Calculated properties

PBEsol on HSE06 geometries run on bixbyite In2O3 (Ia-3), N on O's site next to N on O's site, charge +1, spin 1/2, about C2 symmetry, nucleus: In with 4 O at 2.12 to 2.16 Å and 2 N at 2.22 Å, 2.22 Å from the atom with the most spin (remark: the isotropic part lacks core polarization) finished: isotropic part of the ¹¹⁵In hyperfine interaction = -234 MHz, ¹¹⁵In anisotropic HF coupling A_aniso (A∥ = A_iso + 2A_aniso) = 22.7 MHz
r2SCAN+rVV10 run on pristine Cu(100), surface Cu atom (bonded to 8 Cu, and to N of the adsorbate; 0.2 Å above the adsorbate-free surface's top heavy atom; one of 2 alike) beside the adsorbed product of the step SiMe3(NMe2) → SiMe3* + NMe2*, coverage 0.99 per nm² (remark: the product may have lower forms) finished: d_min(Cu–Cu) = 2.54 Å, length of the longest copper–copper bond = 2.60 Å, d(Cu–N_ads) = 2.00 Å
r2SCAN+rVV10 run on AlN(10-10) surface with each top-layer Al capped by one NH2 and each top-layer N by one H, gain peak (mostly the C-H stretch of CH2 bonded to C and N; the higher in wavenumber of 2 such) in the infrared difference spectrum (after less before, reacting groups only, field normal to the surface, 20 cm-1 line width) of the step N-H* + Hf(NEtMe)4 → N-Hf(NEtMe)3* + HNEtMe, 0.9 nm² cell (remark: noisy force constants; the product may have lower forms) finished: wave number (harmonic) = 3015 1/cm
r2SCAN ΔSCF on r2SCAN+rVV10 geometries run on bare Ta(110), O atom (in CH3O; bonded to C, and to 3 Ta of the surface) of reacted MeOH (split into CH3O (on Ta) and H (on Ta)), coverage 0.81 per nm² (remark: not checked against measurements; other products may be lower) finished: core-level O 1s binding-energy shift (relative to O bonded to H and C in gaseous MeOH, after adding the adsorbate-free surface's work function) = -1.76 eV, initial-state part of the O 1s shift (relative to O bonded to H and C in gaseous MeOH, after adding the adsorbate-free surface's work function) = 2.62 eV, final-state (screening) part of the O 1s shift (relative to O bonded to H and C in gaseous MeOH, after adding the adsorbate-free surface's work function) = -4.38 eV
TASK on r2SCAN geometries run on GaAs (F-43m) with Se replacing 3.12% of the As atoms (6.9×10²⁰ cm⁻³), periodic array of neutral dopants, at the undoped r2SCAN lattice, no spin-orbit coupling (remark: not checked against measurements) finished: M_rms·V_cell for dopant scattering of electrons (q = 0.96 Å⁻¹, states 0.42 eV from Ec) = 63 eV Å³
HSE06-D3(BJ)//r2SCAN+rVV10 run on α-cristobalite SiO2(101) with 4.9 single silanols per nm², reaction O-Zr(C5H5)(NMe2)2* + NH2 → O-Zr(C5H5)(NMe2)(NMeCH2)* + NH3 (hydrogen abstraction by a radical; following O-H* + ZrCp(NMe2)3 → O-Zr(C5H5)(NMe2)2* + HNMe2; the grafted Zr is bonded to one O of the surface), 1.63 nm² cell (remark: not checked against measurements; no other adsorption site was searched) finished: reactant adsorption energy (negative if bound) = -0.19 eV
r²SCAN run on In-doped zinc-blende AlN (33.3% of cations replaced), stress-free, one quasi-random Al32In16N48 cell (remark: not checked against measurements) finished: E − Ewz = 19.2 meV per formula unit
r2SCAN+rVV10 run on freestanding (111)-oriented HfO2 thin film 5 cation layers thick, cut from the ferroelectric orthorhombic Pca2_1 phase, polar axis c, with 1 × (O replaced by 2 F) on each face per 45 Å² cell (remark: not checked against measurements) finished: average bond length d_avg of O coordinated to 3 metal atoms at the surface with negative polarization charge = 2.12 Å, average Bader charge of O bonded to 3 cations at the negative polar face = -1.32 e, average bond length d_avg of O coordinated to 4 metal atoms at the surface with negative polarization charge = 2.20 Å, average Bader charge of O bonded to 4 cations at the negative polar face = -1.35 e